Simulation summary

Crystal  Symmetry  Case  Functional  Result
K8Os3TaNb4O24  P4/mmm, tetragonal  -  r2SCAN  ΔEf -2.30 eV per atom
Ag2MoO5  I41/a, tetragonal  -  HSE06  mean altermagnetic spin-splitting energy calculated with the HSE06 hybrid functional 0.144 eV
In2Si  Cmcm, orthorhombic  -  r2SCAN  net spin moment 0.00 μ_B/atom
Cu3FeGaRh3O9  P3m1, trigonal  -  r2SCAN+U  modulus of elasticity 141 GPa
dititanium carbide (Ti2C)  R-3m, rhombohedral  double counting: fixed, bands: r2scan, kelvin: 600  r2SCAN+DMFT at 600 K with a fixed double counting  smaller of the magnetic-ion shares of the valence and conduction band edge states in DMFT, taken as 0 when no gap exists or a wide band sets it 0.00 %
Fe4Co3Ni  P4/mmm, tetragonal  -  r2SCAN  rigidity modulus 85 GPa; modulus of elasticity 223 GPa
YCu4Au  F-43m, cubic  -  r2SCAN  volume 14.7 Å3/atom
Fe2NiGa4  I4/mmm, tetragonal  -  r2SCAN  ΔEf -0.15 eV per atom
GeWO4  Pnna, orthorhombic  -  r2SCANh  ΔEf -1.90 eV per atom
MgNiAl5  P4/mmm, tetragonal  -  r2SCAN  ΔEf -0.20 eV per atom
BaSi(PO4)2  C2/m, monoclinic  -  HSE06  computed minimum vertical gap between the valence and conduction bands 7.47 eV
Zr2NbGe2  P4/mbm, tetragonal  -  r2SCAN  mass density 7.55 g/cm3; E_compound − E_competing phases 17 meV atom⁻¹; cohesive energy of the solid 5.95 eV per atom; total DOS at the Fermi energy 0.38 per eV per atom
MgAl2SiO6  P21/c, monoclinic  -  r2SCAN  volume 9.6 Å3/atom
MgCr2ZrTe5  C2/m, monoclinic  -  r2SCAN+rVV10  largest atomic magnetic moment 3.56 Bohr magnetons; saturation magnetic polarisation Js 0.33 T; Fermi-level spin polarization magnitude 54 %; energy change from FM to the most stable non-FM ordering 18 meV per magnetic atom
HfNbSi2  Pc, monoclinic  -  r2SCAN  net spin moment 0.00 μ_B/atom
Au2RuSe3  P-1, triclinic  -  r2SCAN+rVV10  net spin moment 0.00 μ_B/atom